First-principles data

compound, symmetry, system, functional, calculated minimum direct band gap [eV], hole effective mass (harmonic mean over directions) [m_0]
Al6Te2Se3S, P3m1, -2% biaxial strain in the (0001) plane, HSEsol, 2.154, 0.302